[HSE06] Na6SbBi in No. 187, uniaxial strain ∥ [1-100]: +0.5%: calculated bandgap energy = 0.5 eV
[LDA] TiN (titanium(III) nitride), uniaxial strain ∥ [111]: +1.5%: calculated bandgap energy = 0.0 eV; vs expt.: unstrained TiN (rock-salt (B1), Fm-3m): band gap = 0 eV (a metal, no gap)
[LDA] tetragonal barium metatitanate: calculated bandgap energy = 1.8 eV; vs expt.: band gap = 3.3 eV (n-type)
[HSE06] Mn2ZrTiO6 in No. 146, (0001)-plane biaxial strain: +1.2% (remark: not the ground state): calculated bandgap energy = 2.3 eV